Computed values

According to PBEsol on r2SCAN geometries, an Pd atom dissolved interstitially in amorphous ZrB₂ (relaxed from the largest voids, site-averaged) (remark: the same calculation in r2SCAN missed its lab check; a learned potential made the glass; single hops understate the barrier to diffusion) has a migration barrier of the lowest-energy single hop, relative to its starting site of 2.28 eV and an E_sol(TS) of the lowest-barrier hop, ref. bulk Pd of 1.68 eV.
At the r2SCAN level, an P atom dissolved interstitially in amorphous Ir₄₅Ta₅₅ (relaxed from the largest voids, site-averaged) (remark: this method missed its lab check; a learned potential made the glass; single hops understate the barrier to diffusion) shows a migration barrier of the lowest-energy single hop, relative to its starting site of 1.01 eV.
According to PBEsol on r2SCAN geometries, an Zn atom dissolved interstitially in amorphous NbN (relaxed from the largest voids, site-averaged) (remark: the same calculation in r2SCAN missed its lab check; a learned potential made the glass; other atoms move most in some hops; single hops understate the barrier to diffusion) has a migration barrier of the lowest-energy single hop, relative to its starting site of 1.61 eV.
According to RPBE on r2SCAN geometries, an Y atom dissolved interstitially in amorphous W₃₉Si₂₃N₃₈ (relaxed from the largest voids, site-averaged) (remark: the same calculation in r2SCAN missed its lab check; a learned potential made the glass; a lower path may be missing; the glass settled further at some sites; single hops understate the barrier to diffusion) has a migration barrier of the lowest-energy single hop, relative to its starting site of 2.39 eV.
At the r2SCAN level, an extra Re atom in amorphous Ta39Al14N47 (relaxed from the largest voids, mean over sites) (remark: this method missed its lab check; a learned potential made the glass; some hops end in hardly any well; single hops understate the barrier to diffusion) shows a migration barrier of the lowest-energy single hop, relative to its starting site of 1.37 eV and an E_sol(TS) of the lowest-barrier hop, ref. bulk Re of 3.81 eV.
At the RPBE on r2SCAN geometries level, an extra La atom in amorphous Ta50C25N25 (relaxed from the largest voids, mean over sites) (remark: the same calculation in r2SCAN missed its lab check; a learned potential made the glass; other atoms move most in some hops; single hops understate the barrier to diffusion) shows a migration barrier of the lowest-energy single hop, relative to its starting site of 2.45 eV and an E_sol(TS) of the lowest-barrier hop, ref. bulk La of 3.49 eV.
At the RPBE on r2SCAN geometries level, an La atom dissolved interstitially in amorphous Ta₅₀N₃₂O₁₈ (relaxed from the largest voids, site-averaged) (remark: the same calculation in r2SCAN missed its lab check; a learned potential made the glass; some hops end in hardly any well; the glass settled further at some sites; other atoms move most in some hops; single hops understate the barrier to diffusion) shows a migration barrier of the lowest-energy single hop, relative to its starting site of 2.58 eV and an E_sol(TS) of the lowest-barrier hop, ref. bulk La of 0.84 eV.